First-principles data

GdZn₂ in Imma, no. 74 by r2SCAN meta-GGA => modulus of the zinc nuclear quadrupole coupling e²Qq/h 14.2 MHz, highest Zn NQR frequency 4.24 MHz
Na₂Ti(OH)₆ in R-3, no. 148 by r²SCAN+rVV10 => modulus of the titanium nuclear quadrupole coupling e²Qq/h 1.31 MHz, highest Ti NQR frequency 0.282 MHz, Vzz(O) 11.8 ×10²¹ V/m², oxygen electric field gradient (EFG) asymmetry parameter 0.25, modulus of the oxygen nuclear quadrupole coupling e²Qq/h 7.30 MHz, highest O NQR frequency 2.16 MHz
MgHfMoO₆ in P4₂nm, no. 102 by r2SCAN meta-GGA => modulus of the hafnium nuclear quadrupole coupling e²Qq/h 890 MHz, highest Hf NQR frequency 190 MHz, Vzz(Mo) -3.27 ×10²¹ V/m², molybdenum electric field gradient (EFG) asymmetry parameter 0.46, modulus of the molybdenum nuclear quadrupole coupling e²Qq/h 1.74 MHz, highest Mo NQR frequency 0.502 MHz
BaLaAg₁₀ in Pmmm, no. 47 by r2SCAN meta-GGA => modulus of the lanthanum nuclear quadrupole coupling e²Qq/h 42.7 MHz, highest La NQR frequency 9.10 MHz
CsTc(O2)2NCl in P212121 by r2SCAN meta-GGA => modulus of the technetium nuclear quadrupole coupling e²Qq/h 61.8 MHz, highest Tc NQR frequency 10.1 MHz, Vzz(N) -4.38 ×10²¹ V/m², nitrogen electric field gradient (EFG) asymmetry parameter 0.15, modulus of the nitrogen nuclear quadrupole coupling e²Qq/h 2.17 MHz, highest N NQR frequency 1.71 MHz
Ca₂Al₃Sn in R-3m, no. 166 by r2SCAN meta-GGA => modulus of the aluminum nuclear quadrupole coupling e²Qq/h 6.75 MHz, highest Al NQR frequency 1.86 MHz, Vzz(Sn) 13.0 ×10²¹ V/m², tin electric field gradient (EFG) asymmetry parameter 0.00
InGeNbO₆ in P4₂nm, no. 102 by r2SCAN meta-GGA => modulus of the germanium nuclear quadrupole coupling e²Qq/h 9.43 MHz, highest Ge NQR frequency 1.44 MHz, Vzz(Nb) 2.18 ×10²¹ V/m², niobium electric field gradient (EFG) asymmetry parameter 0.30, modulus of the niobium nuclear quadrupole coupling e²Qq/h 16.9 MHz, highest Nb NQR frequency 2.79 MHz
LaIrAl in Pbcm, no. 57 by r2SCAN meta-GGA => modulus of the aluminum nuclear quadrupole coupling e²Qq/h 8.63 MHz, highest Al NQR frequency 2.59 MHz